DFT results

crystal & space group & case & theory & remark & result \\
\hline
HfZrO4 & Pc & vacancy of O next to a vacancy of Zr, polar orthorhombic phase, Hf and Zr in alternate (001) planes, charge -1, spin 1/2, on the O site with 1 Hf and 2 Zr at a mean 2.11 Å, about C1 symmetry, nucleus: Hf with 7 O at 2.09 to 2.23 Å, 2.09 Å from the atom with the most spin & PBEsol on HSE06 geometries & this charge is never the stable one; the isotropic part lacks core polarization & isotropic component of the ¹⁷⁷Hf hyperfine tensor -14.0 MHz; b(¹⁷⁷Hf) in A∥ = a + 2b -0.62 MHz \\
cubic Li$_2$PdAl & #216 & relaxed using the r2SCAN functional & LAK & - & G/A (ballistic) across (001) 0.941 ×10¹⁵ S/m²; G/A (ballistic) across (110) 0.894 ×10¹⁵ S/m²; G/A (ballistic) across (111) 0.913 ×10¹⁵ S/m² \\